First-principles data

When m-zirconia (+2.25% equibiaxial strain in (001)) is calculated with GGA-PBE, the strain energy Es is 12.93 meV per atom and the average in-plane normal stress (+ tensile, − compressive) is 7.678 GPa. When SnGeO4 [Cmmm] (+1% biaxial strain in the (001) plane) is calculated with CHGNet 0.3.0 (machine-learned potential), the strain energy Es is 1.820 meV per atom and the average in-plane normal stress (+ tensile, − compressive) is 2.536 GPa.